First-principles data

Within r2SCAN+rVV10, InTe in R-3m is found to have a nearest-neighbour spacing d(In–In) of 2.78 Å and a shortest In–Te bond length of 2.85 Å.

Within r2SCAN, Y2SiO5 in Pnma is found to have a shortest Si–O bond length of 1.63 Å and a shortest Y–O bond length of 2.23 Å.

Cu3VTe2Se2 in Cmm2 was studied in r2SCAN, where its shortest V–Se bond length equals 2.34 Å, its shortest Cu–Se bond length equals 2.40 Å and its shortest Cu–Te bond length equals 2.55 Å.

KLaPdO3 in C2/m was studied in r2SCAN, where its shortest Pd–O bond length equals 2.01 Å, its shortest La–O bond length equals 2.39 Å and its shortest K–O bond length equals 2.71 Å.

Ca7H12Cl2 in P-6 was studied in r2SCAN, where its shortest Ca–H bond length equals 2.22 Å and its shortest Ca–Cl bond length equals 2.91 Å.

La2SF4 in R-3m was studied in r2SCAN, where its shortest La–F bond length equals 2.41 Å and its shortest La–S bond length equals 3.12 Å.

Within r2SCAN+U, Sr4CoRe2O12 in R-3m is found to have a shortest Re–O bond length of 1.83 Å, a shortest Co–O bond length of 2.05 Å and a shortest Sr–O bond length of 2.66 Å.

Within r2SCAN+rVV10, BaY2S4 in Pnma is found to have a shortest Y–S bond length of 2.70 Å and a shortest Ba–S bond length of 3.18 Å.

RhSn2 in Cmce was studied in r2SCAN, where its shortest Rh–Sn bond length equals 2.75 Å.

Cd2SeS in I-42d was studied in r2SCAN+rVV10, where its shortest Cd–S bond length equals 2.54 Å and its shortest Cd–Se bond length equals 2.64 Å.

Within r2SCAN+rVV10, NbS2Cl2 in C2/m is found to have a nearest-neighbour spacing d(S–S) of 2.01 Å, a shortest Nb–S bond length of 2.48 Å and a shortest Nb–Cl bond length of 2.57 Å.

AgScTe2 in P-3m1 was studied in r2SCAN+rVV10, where its shortest Sc–Te bond length equals 2.94 Å and its shortest Ag–Te bond length equals 2.99 Å.

FeTiSbO6 in P42nm was studied in r2SCAN+U, where its shortest Ti–O bond length equals 1.94 Å, its shortest Sb–O bond length equals 1.98 Å and its shortest Fe–O bond length equals 2.02 Å.

LiSrBO3 in P21/c was studied in r2SCAN, where its shortest B–O bond length equals 1.37 Å, its shortest Li–O bond length equals 1.95 Å and its shortest Sr–O bond length equals 2.51 Å.

Within r2SCAN, Sc2TiO5 in Cmc21 is found to have a shortest Ti–O bond length of 1.83 Å and a shortest Sc–O bond length of 1.99 Å.

matlockite-type PbBrF was studied in r2SCAN, where its shortest Pb–F bond length equals 2.55 Å and its shortest Pb–Br bond length equals 3.20 Å.

Within r2SCAN, SrNb2O6 in Pbam is found to have a shortest Nb–O bond length of 1.86 Å and a shortest Sr–O bond length of 2.60 Å.

Within r2SCAN+rVV10, Rb2CuBr3 in Pnma is found to have a shortest Cu–Br bond length of 2.45 Å and a shortest Rb–Br bond length of 3.38 Å.

Within r2SCAN+rVV10, BaSrMgAs2 in Cmc21 is found to have a shortest Mg–As bond length of 2.67 Å, a shortest Sr–As bond length of 3.06 Å and a shortest Ba–As bond length of 3.26 Å.

perovskite KNiF3 in Pm-3m was studied in r2SCAN+U, where its shortest Ni–F bond length equals 2.01 Å and its shortest K–F bond length equals 2.84 Å.

TlScSe2 in R-3m was studied in r2SCAN+rVV10, where its shortest Sc–Se bond length equals 2.72 Å and its shortest Tl–Se bond length equals 3.25 Å.

Within r2SCAN, CdBeO2 in I-42d is found to have a shortest Be–O bond length of 1.66 Å and a shortest Cd–O bond length of 2.22 Å.

BaSmCuS3 in Cmcm was studied in r2SCAN, where its shortest Cu–S bond length equals 2.33 Å, its shortest Sm–S bond length equals 2.76 Å and its shortest Ba–S bond length equals 3.15 Å.

Within r2SCAN+U, weberite-type Na2NiGaF7 is found to have a shortest Ga–F bond length of 1.88 Å, a shortest Ni–F bond length of 1.96 Å and a shortest Na–F bond length of 2.21 Å.

TlLuTe2 in R-3m was studied in r2SCAN+rVV10, where its shortest Lu–Te bond length equals 3.03 Å and its shortest Tl–Te bond length equals 3.43 Å.

Within r2SCAN+rVV10, Tm(OH)2Cl in P21/m is found to have a shortest O–H bond length of 0.97 Å, a shortest Tm–O bond length of 2.27 Å and a shortest H–Cl bond length of 2.46 Å.

LaRhTeO6 in P-31c was studied in r2SCAN, where its shortest Te–O bond length equals 1.94 Å, its shortest Rh–O bond length equals 2.04 Å and its shortest La–O bond length equals 2.44 Å.

Rb2Zn3S4 in Ibam was studied in r2SCAN, where its shortest Zn–S bond length equals 2.32 Å and its shortest Rb–S bond length equals 3.42 Å.

Cd2B2O5 in P-1 was studied in r2SCAN, where its shortest B–O bond length equals 1.35 Å and its shortest Cd–O bond length equals 2.20 Å.

Rb2ThF6 in P-62m was studied in r2SCAN, where its shortest Th–F bond length equals 2.29 Å and its shortest Rb–F bond length equals 2.76 Å.

Within r2SCAN+rVV10, ThPo2Br2 in C2/m is found to have a shortest Th–Br bond length of 2.91 Å and a nearest-neighbour spacing d(Po–Po) of 3.02 Å.

BaIr(PO4)2 in C2/m was studied in r2SCAN, where its shortest P–O bond length equals 1.51 Å, its shortest Ir–O bond length equals 1.95 Å and its shortest Ba–O bond length equals 2.78 Å.